First-principles data

| formula | symmetry | functional | remark | enthalpy of mixing ΔH_mix from the C2 end members Ag₂Ga₂SSe₃ and Ag₂Sc₂SSe₃ [meV per atom] |
|---|---|---|---|---|
| GaScAg₂SSe₃ | P1 | LDA | doubtful: it includes the strain energy of another functional's geometry | 7.566 |